Calculated properties

Calculations on the gas-phase reaction MnH(CO)5 → Mn(CO)5 + H with PBE0-D3(BJ) yield a d(Mn-H) to the leaving ligand in the reactant of 1.561 angstrom, a total Mayer-Wiberg bond order to the leaving ligand of 0.48, a relaxed force constant of the breaking bond of 208 N/m, a net charge on the dissociating ligand in the undissociated reactant from Bader analysis of -0.19 e and an electronic dissociation energy with fragments kept at their geometries in the reactant of 283 kJ/mol.